{"formula": "SrCd2Al2", "sg": "I4/mmm", "xc": "r2SCAN+rVV10, from the optical spectrum", "Drude plasma frequency [eV]": 5.81}
{"formula": "Ag2Cu2Ga6O9", "sg": "P21/m", "case": "wavelength: 808, thickness: 10", "xc": "r2SCAN, from the optical spectrum", "Drude plasma frequency [eV]": 3.48}
{"formula": "BaMo3N6", "sg": "P6322", "xc": "r2SCAN, from the optical spectrum", "Drude plasma frequency [eV]": 2.77}
{"formula": "LiCaPd", "sg": "Pnma", "case": "wavelength: 633, thickness: 10", "xc": "PBEsol, from the optical spectrum", "Drude plasma frequency [eV]": 3.55}
{"formula": "Ba3Pt2Zn2As4", "sg": "P-3m1", "xc": "r2SCAN+rVV10, from the optical spectrum", "Drude plasma frequency [eV]": 3.26}
{"formula": "Pt3Al5Si", "sg": "C2/c", "xc": "r2SCAN, from the optical spectrum", "Drude plasma frequency [eV]": 5.87}
{"formula": "YB2C", "sg": "P42/mbc", "xc": "r2SCAN+rVV10, from the optical spectrum", "Drude plasma frequency [eV]": 2.20}
{"formula": "ScMg6AlB4", "sg": "P-6m2", "case": "wavelength: 532, thickness: 10", "xc": "PBEsol, from the optical spectrum", "Drude plasma frequency [eV]": 5.48}
{"formula": "LiInSb", "sg": "F-43m", "xc": "r2SCAN, from the optical spectrum", "Drude plasma frequency [eV]": 3.83}
{"formula": "Ca2Cu12Al5", "sg": "R-3m", "xc": "r2SCAN, from the optical spectrum", "Drude plasma frequency [eV]": 4.24}
{"formula": "CaIn7Sn", "sg": "Fmm2", "xc": "r2SCAN, from the optical spectrum", "Drude plasma frequency [eV]": 5.78}
{"formula": "AuSb2", "sg": "Pa-3", "xc": "r2SCAN, from the optical spectrum", "Drude plasma frequency [eV]": 4.87}